Simulation summary

According to PBE0-D3(BJ) on r2SCAN+rVV10 geometries, the reaction Ta-N + HBr → Ta-Br + H-N of one molecule with one Ta-N bond in a-Ta3N5 (for cleavage of one 1.94 Å bond chosen for its low final-state energy, with attack on Ta bound to 5 N and the leaving N bridging 3 Ta at 100° and 102° to the cleaved bond) (remark: a learned potential made the glass) has a calculated gap of the cell at Γ (before the molecule comes) of 3.08 eV.